{"formula": "rhombohedral LaOF", "sg": "R-3m", "case": "O vacancy", "xc": "r2SCAN with HSE06 band edges", "remark": "further charges may be stable", "E_ZPL (hole capture, initial charge +1) [eV]": 3.50, "relaxation energy for hole capture in charge state +1 [eV]": 1.15, "average phonon energy for hole capture in charge state +1 [meV]": 39, "lower limit of the Huang-Rhys parameter for hole capture at q = +1": 29.7, "classical nonradiative hole-trapping barrier (defect charge +1 before capture) [eV]": 1.19, "vertical emission energy for radiative hole capture by the +1 state [eV]": 2.34}